First-principles data

PBE0-D3(BJ)/SMD//B3LYP-D4 predicts that the aqueous reaction S(O)2(OH)(OOH) + SiH(OH)2(SiH3) → H2SO4 + Si(OH)3(SiH3) (undissociated molecules at 1 mol/L in pure water, no explicit solvent) (remark: checked against only a few measurements) has a Gibbs free energy of reaction at 25 °C of -464.7 kJ mol⁻¹.

ωB97M-V/C-PCM//B3LYP-D4 gives HCl + AlCl2(SbH2)(H2O) → AlCl3(H2O) + SbH3 (in water) (undissociated molecules at 1 mol/L in pure water, no explicit solvent) (remark: checked against only a few measurements) a Gibbs free energy of reaction at 25 °C of -106.4 kJ mol⁻¹.

ωB97M-V/SMD//B3LYP-D4 predicts that the aq. reaction forming Si(OH)4 plus SiH(GeH3)2(SiH3) from H2O plus Si(OH)3(Si(GeH3)2(SiH3)) (undissociated molecules at 1 mol/L in pure water, no explicit solvent) (remark: checked against only a few measurements) has a Gibbs free energy of reaction at 25 °C of -114.5 kJ mol⁻¹ and an electronic energy difference ΔE_el (products minus reactants) of -93.0 kJ mol⁻¹.

ωB97M-V/C-PCM//B3LYP-D4 predicts that Br2 + SiH2(GeH3)2 → GeH3Br + SiH2Br(GeH3) (in water) (undissociated molecules at 1 mol/L in pure water, no explicit solvent) (remark: checked against only a few measurements) has a Gibbs free energy of reaction at 25 °C of -247.9 kJ mol⁻¹.

DLPNO-CCSD(T)/CBS//B3LYP-D4 plus ωB97M-V/SMD solvation predicts that NH2OH + Ge(OH)(GeH3)3 → Ge(OH)(GeH3)2(ONH2) + GeH4 (in water) (undissociated molecules at 1 mol/L in pure water, no explicit solvent) (remark: checked against only a few measurements) has a Gibbs free energy of reaction at 25 °C of -0.3 kJ mol⁻¹.

DLPNO-CCSD(T)/CBS//B3LYP-D4 plus ωB97M-V/SMD solvation predicts that the aqueous reaction HOCl + H16OSi10 (SMILES O[SiH]1[SiH]2[SiH2][SiH]3[SiH2][SiH]([SiH2]2)[SiH2][SiH]1[SiH2]3) → HCl + H16O2Si10 (SMILES O[SiH]1O[SiH]2[SiH2][SiH]3[SiH2][SiH]([SiH2]2)[SiH2][SiH]1[SiH2]3) (undissociated molecules at 1 mol/L in pure water, no explicit solvent) (remark: checked against only a few measurements) has a Gibbs free energy of reaction at 25 °C of -413.6 kJ mol⁻¹.

ωB97M-V/SMD//B3LYP-D4 gives SiF(SiH3)3 + NH2OH → SiF(ONH2)(SiH3)2 + SiH4 (in water) (undissociated molecules at 1 mol/L in pure water, no explicit solvent) (remark: checked against only a few measurements) a Gibbs free energy of reaction at 25 °C of -92.7 kJ mol⁻¹ and an electronic energy difference ΔE_el (products minus reactants) of -89.6 kJ mol⁻¹.

ωB97M-V/C-PCM//B3LYP-D4 gives the aq. reaction forming In(OH)2(OOH)(H2O) plus Si(OH)4 from H2O2 plus Si(OH)3(OIn(OH)2(H2O)) (undissociated molecules at 1 mol/L in pure water, no explicit solvent) (remark: checked against only a few measurements) a Gibbs free energy of reaction at 25 °C of 30.9 kJ mol⁻¹.